Within transition-state theory with Eckart tunneling on ωB97M-V//ωB97X-D3(BJ), the gas-phase silylation reaction Ta(CH3)3Cl2 + Si2H6 → Ta(SiH3)(CH3)3Cl + SiH3Cl (remark: not checked against measurements) is found to have a common logarithm of the limiting high-pressure reaction probability per collision at 100 °C of -31.1, a common logarithm of the limiting high-pressure reaction probability per collision at 200 °C of -25.9, a common logarithm of the limiting high-pressure reaction probability per collision at 300 °C of -22.4 and a common logarithm of the limiting high-pressure reaction probability per collision at 400 °C of -20.0.

Within rev-vdW-DF2//r2SCAN+rVV10, the reaction Mo(cht)(CO)2* + H2 → MoH(cht)(CO)2* + H* (with that H on an atom that held the fragment) on amorphous Si3N4 surface with NH2 and NH densities of 4.3 and 4.3 nm⁻², respectively, bearing Mo(cht)(CO)2* formed from Mo(cht)(CO)3 by CO elimination (1.16 nm² cell) (remark: not checked against measurements; a lower path may exist; its edge-sharing tetrahedra may be unusually reactive; one patch of a glass that a learned potential made; the adsorbed and transition states count from slightly different forms of the surface; the reference surface relaxed to a lower form; the slab has a lower form) is found to have an activation barrier from the adsorbed state of 1.08 eV.

A Zn atom (bonded to 4 O; 2.70 Å from the defect) at interstitial H (charge -1; as a hydroxyl; nearest metals In at 2.4 Å, In at 2.5 Å, Ga at 2.6 Å, Zn at 2.7 Å and Zn at 2.8 Å) in amorphous 3:1:2 indium-gallium-zinc oxide was studied in DFT (r2SCAN) (remark: such values missed their lab check; a learned potential made the glass; metals trap two of the electrons, and in HSE06 such forms are almost never as stable as charge +1; the sign means little, as η is near 1), where its ⁶⁷Zn quadrupole coupling constant (C_Q) equals 19.3 MHz and its asymmetry ηQ of the quadrupole coupling tensor equals 0.96.

A Cl atom (bonded to Ti; accepting an H bond from O; one of 4 alike) of intact adsorbed TiCl4 on hydroxylated MgO(111) substrate with 13.1 × 10¹⁴ bridging OH groups/cm² (coverage 1.09 per nm²) was studied in r2SCAN+rVV10 (remark: a bond of the surface opens), where its r(Cl-Ti) equals 2.31 Å, its length of the hydrogen bond accepted from oxygen, measured between H and the acceptor equals 2.13 Å and its vertical offset Δz from the highest non-H atom of the pre-adsorption surface equals 2.9 Å.

Within r2SCAN with spin–orbit coupling + Boltzmann transport with a constant relaxation time, ScRh3B in Pm-3m (r2SCAN structure) (remark: the same calculation in r2SCAN missed its lab check on Hall coefficients for a constant mean free path) is found to have a low-field ordinary Hall constant at 295 K (positive if hole-like) of 2.38 ×10⁻¹⁰ m³/C.

the reaction Mo(PF3)6(g) + 6 H2O2(g) → Mo(s) + 6 POF3(g) + 6 H2O(g) was studied in RPBE//rev-vdW-DF2 (remark: this method missed its lab check, putting depositions too far uphill), where its ΔEel for the reaction equals -20.37 eV, its Gibbs reaction energy at 200 °C, all gases at 1 bar each equals -23.85 eV, its Gibbs reaction energy at 300 °C, all gases at 1 bar each equals -24.52 eV and its Gibbs reaction energy at 400 °C, all gases at 1 bar each equals -25.17 eV.

The etch step (*Si)(*SiH)2SiH + HF(g) → (*Si)(*SiH)SiHF + *SiH2 (HF breaking the Si-Si chain bond) on Si(110), with one H on each top Si atom (1.25 nm² cell) was studied in transition-state theory on RPBE//r2SCAN+rVV10 (remark: r2SCAN+rVV10 missed its lab check on barriers), where its log10 reaction rate (s⁻¹ per free site, from gas, 1 Torr, 25 °C) equals -28.5, its log10 reaction rate (s⁻¹ per free site, from gas, 1 Torr, 250 °C) equals -14.8 and its log10 reaction rate (s⁻¹ per free site, from gas, 1 Torr, 600 °C) equals -7.4.

The reaction MoCl5 → MoCl4* + Cl* at a full inhibitor layer of 3-hexyne (bound by hexyne → C6H9* + ½ H2; 3.2 per nm²) on clean Ru(0001) surface (1.57 nm² cell, gas at 10 Pa) was studied in transition-state theory on r2SCAN+rVV10 (remark: not checked against measurements; a product has no bond to the surface, and might desorb; an unconfirmed saddle; each molecule is taken to wait as the bound ion; the adsorbed precursor is ionized, so this holds only at about one per cell; the product can fall back, so it assumes a further step that takes 1 s; with estimated vibrations), where its log10 of the net rate per site in s⁻¹ at 250 °C, ignoring competing reactions equals 1.6, its log10 of the net rate per site in s⁻¹ at 400 °C, ignoring competing reactions equals -0.4 and its log10 of the net rate per site in s⁻¹ at 550 °C, ignoring competing reactions equals -2.9.

An O atom (bonded to 4 In; 2.69 Å from the defect) at interstitial H (charge +1; as a hydroxyl; nearest metals Ga at 2.3 Å, In at 2.6 Å, In at 2.8 Å, In at 3.0 Å and In at 3.0 Å) in a-InGaO (In:Ga = 3:1) was studied in LAK on r2SCAN geometries (remark: such values missed their lab check; a learned potential made the glass), where its C_Q(¹⁷O) equals 1.86 MHz.

the Al(C2H4)(C2H5)2 + H2O abstraction channel of the gas-phase Al(C2H5)3 + OH reaction was studied in CCSD(T)//ωB97X-D3(BJ), where its enthalpy change from reactants to products at 298 K equals -132.4 kJ/mol.

An O atom (bonded to 4 In; 3.99 Å from the defect) at interstitial H (charge +1; as a hydroxyl; nearest metals In at 2.5 Å, In at 2.8 Å, In at 2.9 Å, In at 3.1 Å and In at 3.1 Å) in amorphous In-Ga-Zn oxide (In:Ga:Zn = 3:1:1) was studied in DFT (r2SCAN) (remark: not checked against measurements; a learned potential made the glass; without the cell's charged background, about 0.2 eV higher per unit of positive charge; with the core hole its sign may differ), where its initial-state ΔBE(O 1s) vs. the O mean in the defect-free film equals 0.07 eV and its O 1s binding energy shift without final-state effects, relative to the same atom in the absence of the defect equals 0.04 eV.

A Rh substitutional on Zr (Rh_Zr) in monoclinic ZrO2 (net spin 0 μB at charge -1 and 1 μB at charge -2) was studied in DFT (r2SCAN) (remark: one charge is never the lowest (negative U); this method missed its lab check), where its (-/2-) charge transition level above the VBM equals 3.37 eV and its (-/2-) charge transition level below the CBM equals 0.78 eV.

A Zn-site vacancy adjacent to a N substitutional on O (V_Zn–N_O) in InGaZnO4 in P2/m, no. 10 (with its cations ordered, in its lowest form at each charge) was studied in DD-r2SCAN (remark: the supercell may bias an open shell's anisotropy; not checked against measurements), where its lowest principal value of the elastic dipole tensor for q = -2, EF = E_VBM (positive = expansive) equals -3.2 eV, its intermediate principal double-force moment of the defect (elastic dipole, positive = expansive), charge -2, Fermi level at the top of the valence band equals 5.5 eV and its largest principal value of the elastic dipole tensor in charge state -2 with the Fermi level at the VBM (positive for lattice expansion) equals 7.8 eV.

A Si-site vacancy adjacent to a F substitutional on O (V_Si–F_O) in quartz (SiO2) in P3221, no. 154 (charge -3, C1 symmetry, local vibrational mode: the only one found about its light atoms, mainly a stretch of Si-F, in a phonon gap) was studied in HSE06 at r2SCAN's lattice (remark: its lab check passed, but had no case like this; further local modes may be missing), where its harm. freq. equals 979 cm-1.

A Si atom (bonded to 2 O at 1.62 to 1.64 Å and 2 Si at 2.34 to 2.37 Å; 0.2 Å into the amorphous SiO2 from the interface) in a stack of SiO2 on strain-free, (001)-oriented Si0.25Ge0.75 was studied in PBEsol ΔSCF on HSE06 geometries (remark: atoms' shifts narrowly missed their lab check; one small model of the interface; the alloy is an ordered stand-in; the frozen core made Si's shifts 12% too large in test molecules; includes this model's interface dipole), where its Si 2p binding energy shift relative to the average inside the Si0.25Ge0.75 layer equals 1.32 eV, its initial-state Si 2p binding-energy shift with respect to the average line position in the Si0.25Ge0.75 interior equals 0.45 eV and its final-state contribution to the Si 2p core-level shift relative to the mean line inside the Si0.25Ge0.75 equals 0.87 eV.

An F atom (bonded to Ti of the surface; one of 2 alike) of reacted XeF2 (split into Xe (on Ti) and 2 × F (on Ti)) on bare C54-TiSi2(001) (coverage 0.64 per nm²) was studied in PBEsol ΔSCF on r2SCAN+rVV10 geometries (remark: its lab check passed, but had no case like this; the thin slab distorts; the surface is metastable, as it has a lower form; other products may be lower), where its binding energy of the F 1s photoemission line (zero at the Fermi level, calibrated using one measured line) equals 683.83 eV.

Within rev-vdW-DF2, CH3N* dissociation to CH3* + N* at the (111) surface of iridium is found to have a transition-state C–N bond length for the bond being broken of 1.91 Å, an abs(ν_imag) at the TS, rigid slab of 553 cm-1, a q_Bader(ads) at the TS of -0.54 e and a ΔZPE‡ (forward) of -0.10 eV.

Within ωB97M-V/SMD//B3LYP-D4, HF2⁻-mediated Si–O bond breaking with NH4⁺ participation in the SiO2 model compound SiF3-OSiH3 in water (3 further explicit waters, etchant at 1 mol/L, its parts already together, associative path) (remark: this method missed its lab check) is found to have an activation free energy at 25 °C (largest rise from the reactants or any earlier minimum) of 21.1 kJ/mol and a lg(k/s⁻¹) per bond from Eyring theory at 25 °C and c(preassociated etchant) = 1 mol/L of 9.1.

gaseous Rh(SiH3)(CO)3 (name: tricarbonyl(silyl)rhodium) was studied in ωB97M-V//ωB97X-D3(BJ), where its C 2p character of the added electron's orbital in the geometry-optimised anion equals 30 %, its Si 3p character of the added electron's orbital in the geometry-optimised anion equals 18 %, its Rh 4d character of the added electron's orbital in the geometry-optimised anion equals 17 %, its O 2p character of the added electron's orbital in the geometry-optimised anion equals 13 %, its Rh 5s character of the added electron's orbital in the geometry-optimised anion equals 7 % and its Si 3s character of the added electron's orbital in the geometry-optimised anion equals 6 %.

Within r2SCAN+rVV10, HF adsorbed on bare monoclinic HfO2(001) (coverage 0.95 per nm², reacted: split into F (on Hf) and H (on O), 1 F-H bond opened) (remark: the surface is metastable, as it has a lower form) is found to have a Bader charge of the adsorbate, summed over its original atoms of -0.11 e and a VL shift upon adsorption of 0.23 eV.

Within r2SCAN+rVV10, the (31-40) 180° domain wall in wurtzite AlN (an IDB* with a kink every 3½ cells, whose step moves those kinks, at +1% biaxial strain across the polar axis) (remark: not checked against measurements) is found to have an EDW of 271.6 mJ/m², an activation energy per unit area for moving the entire domain wall one step of 132.8 mJ/m², a lattice depinning field of the domain wall moving as a whole, 0 K of 25 MV/cm and a ΔP across the domain wall of 260.3 μC/cm2.

Within PBE0-D3(BJ)/SMD//B3LYP-D4, the silicon nitride wet-etch step in which water, aided by H3PO4, cleaves the Si-N bond of the model cluster Si(OH)3-NHSiH3 in aqueous solution (3 further explicit waters, etchant at 1 mol/L, associative path) (remark: this method missed its lab check; in ωB97M-V/SMD it lies below a neighboring minimum, so is no barrier from that side) is found to have a G(TS2) − G(separated reactants) for H transfer at 25 °C of 19.2 kJ/mol.

the gas-phase reaction TeH(NEt2) → TeH(NHEt) + C2H4 was studied in transition-state theory on ωB97M-V//PBE0-D3(BJ) (remark: not checked against measurements), where its log10 of the high-pressure-limit unimolecular rate constant k∞ in s⁻¹ at 200 °C equals -17.0, its log10 of the high-pressure-limit unimolecular rate constant k∞ in s⁻¹ at 300 °C equals -11.6 and its log10 of the high-pressure-limit unimolecular rate constant k∞ in s⁻¹ at 400 °C equals -7.9.

Within r2SCAN+rVV10, the Al(111)/wz-Al0.67Sc0.33N(0001)/Al(111) heterostructure under short-circuit conditions (8 cation planes thick, ordered alloy with zigzag chains of the rarer cation, fcc Al strained to fit the film, abrupt single-domain model, with 2/3 N added for each outermost cation at its top interface, polarized toward the top interface, planes counted from the interface that the polarization points away from) (remark: not checked against measurements; an electrode reconstructed) is found to have a local cation–anion polar displacement normal to the interface at cation plane 7 of 0.50 Å and a local cation–anion polar displacement normal to the interface at cation plane 8 of 0.52 Å.